DFT results

Mn substituting for Al at the coincidence interface of Al-terminated θ-CuAl2(001) with TiN(001), A = 0.72 nm² per solute, coincidence lattice of 1:4 surface meshes, azimuthal rotation 0°, TiN strained by 0.3% and 0.3% by r2SCAN (remark: this method missed its lab check; an idealized interface, with no sites tried inside the TiN) → Rice-Wang change in work of separation per solute atom, solute on the CuAl2 fracture surface (negative if embrittling) 0.09 eV, segregation-induced change in W_sep per unit area (solute staying on the CuAl2 fracture surface) 0.02 J m⁻²
Sb segregated to the coincidence interface between Mo(110) and TiN(001), A = 0.84 nm² per solute, coincidence lattice of 12:10 surface meshes, azimuthal rotation 26.2°, TiN strained by -1.9% and -4.1% by PBEsol (remark: the same calculation in r2SCAN missed its lab check; an idealized interface, with no sites tried inside the TiN; the fracture surfaces are metastable) → Rice-Wang change in work of separation per solute atom, solute on the TiN fracture surface (negative if embrittling) 0.75 eV
interstitial F at the coincidence interface of Al-terminated θ-CuAl2(001) with Ti(0001), solute coverage 1 atom per 1.08 nm², 3:15 coincidence cell, 15° rotation, Ti strained 0.1% and -3.6% by r2SCAN (remark: this method missed its lab check; an idealized interface, with no sites tried inside the Ti; the partner has distorted; may depend strongly on the coverage; the host has moments that may be an artifact; the interface was relaxed in a higher electronic state; the conductor would break within itself first; the fracture surfaces are metastable) → Rice-Wang strengthening energy per solute atom (positive = strengthening, negative = embrittling), solute remaining on the Ti surface -2.00 eV, change in work of separation per area for cleavage that leaves the solute on titanium -0.30 J m⁻²
interstitial B at the metastable form of the coincidence interface of C54 TiSi2(001) with N-terminated TiN(111), 1 solute per 1.38 nm², 7:19 surface-cell coincidence, twist 4.2°, TiN strain -3.1% and -3.6%, axes set so that a < b < c by RPBE (remark: the same calculation in r2SCAN missed its lab check; an idealized interface, with no sites tried inside the TiN; the clean interface may be only metastable; the fracture surfaces are metastable; may depend strongly on the coverage; the host has moments that may be an artifact; the conductor would break within itself first) → Rice-Wang change in work of separation per solute atom, solute on the TiN fracture surface (negative if embrittling) -2.18 eV
Ti-doped Σ13 (510)[001] symmetric tilt grain boundary in fcc Al, one solute per 1.22 nm² of boundary area by RPBE (remark: only its sign in r2SCAN was checked against measurements; may depend on the cell's size) → free-surface minus interface segregation energy per solute atom (Rice-Wang, negative = embrittling), with the most stable site on either fracture surface 0.31 eV
Hf at the Mo(110)/α-Al2O3(0001) coincidence interface with Al-terminated α-Al2O3, A = 0.77 nm² per solute, coincidence lattice of 11:4 surface meshes, azimuthal rotation 7.1°, Al2O3 strained by 2.4% and -3.9% by r2SCAN (remark: this method missed its lab check; an idealized interface, with no sites tried inside the Al2O3; the cell's two interfaces act on each other across the thin layer) → Rice-Wang strengthening energy per solute atom (positive = strengthening, negative = embrittling), solute remaining on the Mo surface 1.19 eV, change in work of separation per area for cleavage that leaves the solute on molybdenum 0.25 J m⁻²
Ni substituting for Si at the coincidence interface of tetragonal MoSi2(110) with Ti-terminated TiN(111), A = 0.71 nm² per solute, coincidence lattice of 4:9 surface meshes, azimuthal rotation 0.1°, TiN strained by 0.9% and 0.6% by r2SCAN (remark: this method missed its lab check; an idealized interface, with no sites tried inside the TiN; the conductor would break within itself first) → Rice-Wang change in work of separation per solute atom, solute on the MoSi2 fracture surface (negative if embrittling) -0.63 eV, segregation-induced change in W_sep per unit area (solute staying on the MoSi2 fracture surface) -0.14 J m⁻²
tin at the coincidence-lattice interface between Ru(0001) and the Ta-terminated (0001) face of WC-type TaN, A = 1.01 nm² per solute, coincidence lattice of 16:13 surface meshes, azimuthal rotation 13.9°, TaN strained by 2.2% and 2.2% by PBEsol (remark: the same calculation in r2SCAN missed its lab check; an idealized interface, with no sites tried inside the TaN; the conductor would break within itself first) → Rice-Wang strengthening energy per solute atom (positive = strengthening, negative = embrittling), solute remaining on the Ru surface -2.07 eV